Ga2 S1 Se1 Te2 Zn1 (P1), +0.8% biaxial strain in the (100) plane by PET-MAD-S 1.6 (machine-learned potential) -> volume 27 Å³ per atom
Cu2 K2 S1 Se1 (Amm2) by MACE-MPA-0+D3(BJ) (machine-learned potential) -> energy of formation -0.7 eV per atom